First-principles data

| formula | case | theory | remark | result |
|---|---|---|---|---|
| bare Cu(111) | reaction CoCp2 → Co(C5H5)* + C5H5* (CoCp2 = bis(cyclopentadienyl)cobalt) at a full inhibitor layer of aniline (bound by aniline → C6H6N* + ½ H2; 5.4 per nm²), less one molecule per cell,, 1.48 nm² cell | r2SCAN+rVV10 | not checked against measurements; a surface atom is drawn up, over an unknown barrier; from a constrained structure, not a true saddle | apparent barrier (transition state vs. separated reactants) 3.10 eV; activation energy from the adsorbed state 3.85 eV; ΔETS, inhibited minus uninhibited surface, each at its best site 2.95 eV |
| clean molybdenum (110) surface | reaction Ru(EtCp)2 → C14H17Ru* + H* (by C-H scission; Ru(EtCp)2 = bis(ethylcyclopentadienyl)ruthenium) at a full inhibitor layer of butylphosphonic acid (bound by BuPO3H2 → PC4H10O3* + ½ H2; 5.9 per nm²), less one molecule per cell,, surface cell area 1.54 nm² | rev-vdW-DF2//r2SCAN+rVV10 | not checked against measurements; a structure isn't fully relaxed; from a constrained structure, not a true saddle; the reference layer relaxed to a lower form | apparent barrier (transition state vs. separated reactants) 4.04 eV; activation energy from the adsorbed state 4.60 eV; ΔETS, inhibited minus uninhibited surface, each at its best site 6.73 eV |
| OH-covered Cu2O(100) (5.6 bridging OH per nm²), a model for native Cu oxide | reaction O-H* + HfCl4 → O-HfCl3* + HCl at a full inhibitor layer of acetic acid (bound by AcOH + OH* → C2H3O2* + H2O; 5.6 per nm²), less one molecule per cell,, surface cell area 1.43 nm² | HSE06-D3(BJ)//r2SCAN+rVV10 | not checked against measurements; an unconfirmed saddle | apparent barrier (transition state vs. separated reactants) -0.35 eV; activation energy from the adsorbed state 1.36 eV; ΔETS, inhibited minus uninhibited surface, each at its best site 0.57 eV |
| bare TiN(100) surface | reaction [C4H10O3Si]H* + Ru(EtCp)2 → [C4H10O3Si]Ru(EtCp)* + EtCpH (Ru(EtCp)2 = bis(ethylcyclopentadienyl)ruthenium) at a full inhibitor layer of butyltrihydroxysilane (bound by Si(nBu)(OH)3 → SiC4H11O3* + ½ H2; 5.6 per nm²), surface cell area 1.78 nm² | optB88-vdW//r2SCAN+rVV10 | not checked against measurements; from a constrained structure, not a true saddle | apparent barrier (transition state vs. separated reactants) 8.20 eV |
| amorphous HfO2 with 6.7 OH per 100 Å² of surface | reaction O-H* + WF6 → O-WF5* + HF, surface cell area 1.19 nm² | r2SCAN+rVV10 | this method missed its lab check on barriers; a higher saddle may lie on the way; a lower path may exist; one patch of a glass that a learned potential made | apparent barrier (transition state vs. separated reactants) -1.26 eV |
| amorphous WO3 with 4.1 OH per nm² (a model of tungsten's native oxide) | reaction [C4H12NSi]H* + Hf(NMe2)4 → [C4H12NSi]Hf(NMe2)3* + HNMe2 (Hf(NMe2)4 = tetrakis(dimethylamido)hafnium) at a full inhibitor layer of bis(dimethylamino)dimethylsilane (bound by SiMe2(NMe2)2 + 2 H* → SiC4H13N* + C2H7N; 2.0 per nm²), 1.46 nm² cell | optB88-vdW//r2SCAN+rVV10 | not checked against measurements; a structure isn't fully relaxed; from a constrained structure, not a true saddle; one patch of a glass that a learned potential made; other bonds change too; the reference layer relaxed to a lower form | apparent barrier (transition state vs. separated reactants) 0.34 eV |
| bare Ru(0001) | reaction Hf(NO3)4 → Hf(NO3)4* (between the inhibitors) at a full inhibitor layer of (dimethylamino)trimethylsilane (bound by SiMe3(NMe2) → SiC5H14N* + ½ H2; 1.9 per nm²), 1.57 nm² cell | optB88-vdW//r2SCAN+rVV10 | not checked against measurements; the inhibitors move aside, over an unknown barrier; the top may be a constrained point on the way into the layer | apparent barrier (transition state vs. separated reactants) -1.56 eV |
| OH/NH-covered β-Si3N4(0001), with 6.0 OH nm⁻² and 6.0 NH nm⁻² | reaction O-H* + Ru(EtCp)2 → O-Ru(EtCp)* + EtCpH (Ru(EtCp)2 = bis(ethylcyclopentadienyl)ruthenium) at a full inhibitor layer of bis(dimethylamino)dimethylsilane (bound by SiMe2(NMe2)2 + H* → SiC4H12N* + C2H7N; 2.0 per nm²), surface cell area 1.50 nm² | rev-vdW-DF2//r2SCAN+rVV10 | not checked against measurements; from a constrained structure, not a true saddle; the slab has a lower form | apparent barrier (transition state vs. separated reactants) 3.69 eV; activation energy from the adsorbed state 4.22 eV; ΔETS, inhibited minus uninhibited surface, each at its best site 2.84 eV |
| amorphous SiO2 with 4.1 OH per 100 Å² of surface | reaction [C2H3O2]* + Ta(NMe2)5 → NMe2* + [C2H3O2]Ta(NMe2)4 (Ta(NMe2)5 = pentakis(dimethylamido)tantalum) at a full inhibitor layer of acetic acid (bound by AcOH + OH* → C2H3O2* + H2O; 3.4 per nm²), less one molecule per cell,, surface cell area 1.45 nm² | HSE06-D3(BJ)//r2SCAN+rVV10 | not checked against measurements; an unconfirmed saddle; one patch of a glass that a learned potential made; the slab has a lower form | apparent barrier (transition state vs. separated reactants) 0.75 eV; activation energy from the adsorbed state 1.64 eV |
| amorphous Si52N56H16 (a model of Si-rich SiN:H at 13 at.% H concentration) | reaction Si-H + HF → Si-F + H2 of one molecule with one Si-H bond, lowest located in a site search for this bond type | r2SCAN on r2SCAN+rVV10 geometries | barely checked against measurements; the glass is a bond-switching model; probably about 0.2 eV too low, to judge by coupled cluster on molecules | reaction barrier measured from the free molecule and the empty glass 0.64 eV |
| amorphous Al2O3 with 7.2 OH per 100 Å² of surface | reaction [C5HF6O2]* + MoCl5 → Cl* + [C5HF6O2]MoCl4* at a full inhibitor layer of hexafluoroacetylacetone (enol) (bound by Hhfac + OH* → C5HO2F6* + H2O; 2.7 per nm²), surface cell area 1.11 nm² | r2SCAN+rVV10 | not checked against measurements; from a constrained structure, not a true saddle; one patch of a glass that a learned potential made; the slab has a lower form | apparent barrier (transition state vs. separated reactants) 3.03 eV; activation energy from the adsorbed state 3.52 eV |
| a-SiC:H with 42 at.% H (modeled as Si40C44H60) | reaction Si-CH3 + NH3 → Si-NH2 + CH4 of one molecule with one Si-CH3 bond, lowest located in a site search for this bond type | rev-vdW-DF2 on r2SCAN+rVV10 geometries | barely checked against measurements; the glass is a bond-switching model; probably about 0.2 eV too low, to judge by coupled cluster on molecules | reaction barrier measured from the free molecule and the empty glass 1.76 eV |
| clean tungsten (110) surface | reaction Hf(NMe2)4 → C8H23HfN4* + H* (by C-H scission; Hf(NMe2)4 = tetrakis(dimethylamido)hafnium) at a full inhibitor layer of pyridine (bound by pyridine → C5H4N* + ½ H2; 4.7 per nm²), surface cell area 1.48 nm² | optB88-vdW//r2SCAN+rVV10 | not checked against measurements; the inhibitors move aside, over an unknown barrier | apparent barrier (transition state vs. separated reactants) 1.54 eV; activation energy from the adsorbed state 2.39 eV; ΔETS, inhibited minus uninhibited surface, each at its best site 4.47 eV; reaction energy with the products still adsorbed, referenced to the separated reactants 0.67 eV |
| clean cobalt (0001) surface | reaction [C6H17N2Si]* + CoCp2 → C5H5* + [C6H17N2Si]Co(C5H5)* (CoCp2 = bis(cyclopentadienyl)cobalt) at a full inhibitor layer of bis(dimethylamino)dimethylsilane (bound by SiMe2(NMe2)2 → SiC6H17N2* + ½ H2; 0.7 per nm²), surface cell area 1.47 nm² | optB88-vdW//r2SCAN+rVV10 | not checked against measurements | apparent barrier (transition state vs. separated reactants) 0.18 eV; activation energy from the adsorbed state 1.36 eV; reaction energy with the products still adsorbed, referenced to the separated reactants -0.70 eV |
| amorphous Ta2O5 (4.7 OH/nm²) after the reaction Mo(CO)6 → Mo(CO)5* + CO | reaction Mo(CO)5* + H2 → Mo(CO)4(H2)* + CO, surface cell area 1.27 nm² | optB88-vdW//r2SCAN+rVV10 | not checked against measurements; one patch of a glass that a learned potential made; the ligand could probably leave far faster unaided; the reference surface relaxed to a lower form; the saddle may be that of another motion; the slab has a lower form | apparent barrier (transition state vs. separated reactants) 0.91 eV |
| hydroxylated (-111) surface of monoclinic ZrO2, with 4.5 bridging OH groups per nm² | reaction O-[C4H12NSi]* + HfCl4 → O-HfCl3* + [C4H12NSi]Cl* at a full inhibitor layer of bis(dimethylamino)dimethylsilane (bound by SiMe2(NMe2)2 + H* → SiC4H12N* + C2H7N; 2.3 per nm²), less one molecule per cell,, surface cell area 1.33 nm² | optB88-vdW//r2SCAN+rVV10 | not checked against measurements | apparent barrier (transition state vs. separated reactants) -0.57 eV; activation energy from the adsorbed state 2.46 eV; reaction energy with the products still adsorbed, referenced to the separated reactants -1.69 eV |
| hydrogenated amorphous carbon (a-C:H) with 36% H (modelled as C96H54) | reaction C=C + H2O → C(OH)-CH of one molecule with one C=C bond, at one 1.34 Å bond picked as typical, with the attacked C bonded to 1 H and 2 C, and the double bond's other C to 1 H and 2 C at angles of 119° and 121° to the bond | r2SCAN on r2SCAN+rVV10 geometries | barely checked against measurements; the glass is a bond-switching model; probably about 0.2 eV too low, to judge by coupled cluster on molecules | reaction barrier measured from the free molecule and the empty glass 2.81 eV; barrier height from the molecule's lowest-energy configuration adjacent to the bond 2.53 eV |
| amorphous Si2N2O surface terminated with 1.7 NH2, 3.4 OH and 3.4 NH groups per nm² | reaction O-H* + MoCl5 → O-MoCl4* + HCl at a full inhibitor layer of (dimethylamino)trimethylsilane (bound by SiMe3(NMe2) + H* → SiC3H9* + C2H7N; 2.5 per nm²), surface cell area 1.18 nm² | HSE06-D3(BJ)//r2SCAN+rVV10 | not checked against measurements; its edge-sharing tetrahedra may be unusually reactive; one patch of a glass that a learned potential made; the slab has a lower form | apparent barrier (transition state vs. separated reactants) 1.80 eV; ΔETS, inhibited minus uninhibited surface, each at its best site 2.88 eV; reaction energy with the products still adsorbed, referenced to the separated reactants 1.06 eV; reaction energy to the fully separated products, referenced to the separated reactants 0.71 eV |
| clean platinum (111) surface | reaction Hf(NMe2)4 → Hf(NMe2)3* + NMe2* (Hf(NMe2)4 = tetrakis(dimethylamido)hafnium) at a full inhibitor layer of 3-hexyne (bound by hexyne → C6H9* + ½ H2; 3.0 per nm²), less one molecule per cell,, surface cell area 1.67 nm² | rev-vdW-DF2//r2SCAN+rVV10 | not checked against measurements; an unconfirmed saddle | apparent barrier (transition state vs. separated reactants) 0.98 eV; activation energy from the adsorbed state 1.88 eV; ΔETS, inhibited minus uninhibited surface, each at its best site 3.54 eV |
| hydroxylated bixbyite In2O3(111) surface with a bridging OH density of 3.4 nm⁻² | reaction O-H* + InCp → O-In* + CpH (first ligand exchange), 1.78 nm² supercell | HSE06-D3(BJ)//r2SCAN+rVV10 | r2SCAN+rVV10 missed its lab check on barriers; a higher saddle may lie on the way; a lower path may exist | apparent activation energy (TS relative to the separated reactants) 0.03 eV; reverse reaction barrier relative to the adsorbed product state 0.86 eV |
| amorphous HfSiO4 | reaction Hf-O + H2 → Hf-H + H-O of one molecule with one Hf-O bond, at one 2.06 Å bond picked as typical, with the attacked Hf bonded to 6 O, and the leaving O to 3 Hf at angles of 111° and 115° to the bond | r2SCAN on r2SCAN+rVV10 geometries | barely checked against measurements; a learned potential made the glass; other bonds change too; probably about 0.2 eV too low, to judge by coupled cluster on molecules; the search is unsure in glasses with a metal; the attacked bond doesn't fully break | reaction barrier measured from the free molecule and the empty glass 1.75 eV; barrier height from the molecule's lowest-energy configuration adjacent to the bond 1.67 eV |
| amorphous Zn2SiO4 | reaction Zn-O + H2O → Zn-OH + H-O of one molecule with one Zn-O bond, at one 1.9 Å bond picked as typical, with the attacked Zn bonded to 4 O, and the leaving O to 1 Si and 2 Zn at angles of 113° and 119° to the bond | rev-vdW-DF2 on r2SCAN+rVV10 geometries | barely checked against measurements; a learned potential made the glass; other bonds change too; probably about 0.2 eV too low, to judge by coupled cluster on molecules; the search is unsure in glasses with a metal; the attacked bond doesn't fully break; includes a lasting rearrangement of the glass; a higher saddle may lie on the way | reaction barrier measured from the free molecule and the empty glass 1.12 eV |